Calculations on F on O's site next to Si on Hf's site in monoclinic HfO2 in P21/c (charge 0, spin 1/2, on the O site with 3 Hf at a mean 2.08 Å, about C1 symmetry, nucleus: O with 3 Hf at 2.08 to 2.18 Å, 2.44 Å from the atom with the most spin) with DD-PBE0 on HSE06 geometries yield an isotropic ¹⁷O hyperfine coupling a of -63.4 MHz, an axial ¹⁷O hyperfine coupling b (A∥ = a + 2b) of -6.80 MHz, a quadrupole coupling eQVzz/h of ¹⁷O of 0.55 MHz and a net spin on the atom (in its Voronoi cell) of 0.061 electrons. With r2SCAN on HSE06 geometries, we obtain for substitutional F on the O site next to substitutional Ca on the Al site (F_O–Ca_Al) in α-Al2O3 (charge -1, spin 1/2, about C1 symmetry, nucleus: O with 4 Al at 1.86 to 1.99 Å, 1.88 Å from the atom with the most spin) (remark: this charge is never the stable one; in a test radical the isotropic part was over 25% off the all-electron value) an isotropic ¹⁷O hyperfine coupling a of -101 MHz and an axial ¹⁷O hyperfine coupling b (A∥ = a + 2b) of -6.18 MHz.